Calculated properties

At the r2SCAN+rVV10 and r2SCAN level, Mo3S6Se2W [P-6m2] shows a Fröhlich coupling constant α for holes of 0.017, a hole-polaron binding energy E_b of 0.67 meV and a m* (hole polaron) of 0.89 m₀.
At the r2SCAN meta-GGA level, tilasite (AsCaFMgO4) shows a Fröhlich coupling constant α for holes of 9.64.